Calculated properties

With r2SCAN meta-GGA, we obtain for an O atom (bonded to 3 In and 1 Zn at 1.98 to 2.35 Å) in a-InGaZnO (In:Ga:Zn = 5:1:6) (defect-free, quenched sample 2) (remark: such values missed their lab check; a learned potential made the glass) a ¹⁷O quadrupolar coupling constant C_Q of -3.52 MHz and a quadrupolar asymmetry parameter ηQ of 0.31.
Calculations on an In atom (bonded to 5 O; 3.90 Å from the defect) at an O vacancy holding one H (charge +1; as H on metal; the missing O was bonded to 1 In and 3 Ga; nearest metals Ga at 1.8 Å, In at 2.0 Å, Ga at 2.5 Å, Ga at 2.7 Å and Ga at 3.0 Å) in In-Ga-O in the amorphous phase (In:Ga at. ratio 1:1) with r2SCAN meta-GGA (remark: not checked against measurements; a learned potential made the glass; without the cell's charged background, about 0.2 eV higher per unit of positive charge; with the core hole its sign may differ) yield an initial-state contribution to the In 1s binding energy shift from the average over In atoms in the defect-free film of 0.34 eV and an initial-state contribution to the In 1s binding energy shift, referenced to the same atom with no defect present of 0.10 eV.